2×1 reconstruction of the clean Si(001) surface, reaction PCl3(g) → PCl2* + Cl* (dissociative adsorption; the two halves go to opposite ends of two neighbouring dimers) at whichever two nearby dimer atoms give the lowest path (bare Si and bare Si), surface supercell of 2.36 nm² | transition-state theory on rev-vdW-DF2//r2SCAN+rVV10 (remark: r2SCAN+rVV10 missed its lab check on barriers) | log10 of the number of barrier crossings per second per free site from the gas at 1 Torr, 400 °C: 4.3 | log10 of the number of barrier crossings per second per free site from the gas at 1 Torr, 600 °C: 3.5 | log10 of the number of barrier crossings per second per free site from the gas at 1 Torr, 800 °C: 3.1 | log10 of the number of barrier crossings per second per free site from the gas at 1 Torr, 1000 °C: 2.8 | log10 of the rate constant in s⁻¹ from the adsorbed state at 400 °C: 10.7 | log10 of the rate constant in s⁻¹ from the adsorbed state at 600 °C: 11.2
α-quartz SiO2(0001) surface with 9.7 F atoms/nm², etch step (*O)2SiF2 + FNO(g) → (*O)SiF3 + *ONO (FNO breaking the Si-O back bond), in-plane cell area of 1.44 nm² | transition-state theory on RPBE//r2SCAN+rVV10 (remark: r2SCAN+rVV10 missed its lab check on barriers; a lower path may exist) | decadic logarithm of the barrier-crossing frequency per vacant site in s⁻¹ from the gas at 1 Torr and 25 °C: -22.2 | decadic logarithm of the barrier-crossing frequency per vacant site in s⁻¹ from the gas at 1 Torr and 250 °C: -12.5 | decadic logarithm of the barrier-crossing frequency per vacant site in s⁻¹ from the gas at 1 Torr and 600 °C: -7.1